DFT results

Cs2Ac2Se3S in #6 by HISS (remark: doubtful: it includes the strain energy of another functional's geometry) => energy of mixing from CsAcS2 and CsAcSe2 in the R-3m structure 3.525 meV/atom